Simulation summary

Within r2SCAN, PbBeF₄ (space group I4₁/amd, tetragonal) is found to have a hole effective mass m_h* in the (001) plane of 2.1 mₑ and a c-axis hole mass m_h,c of 6.7 mₑ.
Within r2SCAN, Ti₃TaGa₂N₂ (space group P3m1, trigonal) is found to have a λ_dip (reflectance) of 710 nm and a reflectance at the dip of 50 %.